Within PBE, a neutral Te-site vacancy (site 3 of 3) in ordered CdS$_{0.125}$Se$_{0.125}$Te$_{0.75}$ (Pmm2, no. 25) (supercell size: 32 atoms, reference: pure elements) is found to have a ΔE$_{f}$ of 2.33 eV. Within PBEsol, Mn substituting for Ti (next to 4 Mo and 6 Si) in NbMoTi2Si4 (Pmm2) (1 in 8) is found to have an electronic DOS in a window of about ±0.4 eV centered on the Fermi energy of 0.564 states/eV per atom, a DOS spin polarization near E$_{F}$ of -0.26 %, a net spin magnetization integrated over the cell of 1.791 μB and a maximum local spin moment of 1.830 μB. Within PET-OMat-S (machine-learned potential), Ni6Cu2AgIn3 (P-6m2) is found to have a second-order elastic constant C$_{44}$ of 31.89 GPa, a maximum zone-centre phonon frequency ω$_{max}$ of the modelled cell of 285.9 cm^-1, a mixing enthalpy with respect to P$\bar{6}$m2 Ni$_{2}$AgIn and P$\bar{6}$m2 Ni$_{2}$CuIn of 3.643 meV/atom, a Poisson's ratio (Voigt–Reuss–Hill average) of 0.338, a polycrystalline longitudinal elastic wave velocity v$_{l}$ of 4.534 km s⁻¹ and a polycrystalline transverse sound velocity of 2.243 km s⁻¹. SnSi$_{3}$CGe$_{3}$ (Cm, no. 8) was studied in HSE06 (remark: doubtful: the step to a band edge, which was taken from another method's bands, may not hold here), where its theoretical minimum vertical band gap equals 0.671 eV.